First-principles data

At the BEEF-vdW level, Ti_Bi in orthorhombic LaBiAl2O6 (Imm2) (substituted fraction x = 1/4) shows a total magnetic moment per cell of 0.999 Bohr magnetons and a highest spin moment of any atom of 0.826 Bohr magnetons.